First-principles data

BLYP predicts that LaPtGe<sub>2</sub> [Cmcm, No. 63] has a density of states N(E) averaged over approximately E<sub>F</sub> ± 0.4 eV of 0.393 states/eV per atom.

DFT-PBEsol gives CsAgF<sub>3</sub> [I4/mcm, No. 140] a density of states N(E) averaged over approximately E<sub>F</sub> ± 0.4 eV of 0.254 states/eV per atom.